* α-cristobalite SiO2(101) with a single-silanol density of 4.9 nm⁻², band of the bend of OH bonded to Si (mixed with the Si-O stretch of OH bonded to Si; motion of the slab's own bonds; the lower in wavenumber of 2 such; 4 modes per cell) at the reacting site after the step O-H* + HfCp2Cl2 → O-Hf(C5H5)2Cl* + HCl, supercell cross-section 1.6 nm²: r2SCAN+rVV10 (remark: the product may have lower forms) contribution of the assigned motion to the band 51 %